Calculations on Eu3SnZnTe5 (space group R3m) with PET-OMat-S (machine-learned potential) yield an elastic constant C11 of 41.03 GPa, an elastic constant C12 of 39.02 GPa, an elastic constant C13 of 27.80 GPa, an elastic constant C33 of 59.66 GPa and an elastic constant C44 of 4.20 GPa.
With optB86b-vdW, we obtain for Sc2ZrPd intermetallic (space group P4/mmm) (biaxially strained by +1% in the (001) plane) a mean Fermi velocity of 2.956 10⁵ m/s.